Simulation summary

Formula & Theory & Remark & Mixing energy relative to Ni and Pt in the Fm-3m structure [meV/atom] \\
\hline
Cu3Au-type PtNi3 & r2SCAN meta-GGA & doubtful: it includes the strain energy of another functional's geometry & -92.87 \\
L12-ordered Pt3Ni & MEAM (force field) & - & -112.7 \\